Simulation summary

Compound, Space group, Functional, SOC-induced valence-band spin splitting [meV], Valence-band spin-splitting strength α_v [eV Å], Spin splitting Δ_CB [meV], CB spin-splitting coefficient α [eV Å]
tetragonal RbNaSe, #129, r2SCAN with spin–orbit coupling, 0.00, 0.00, 0.00, 0.00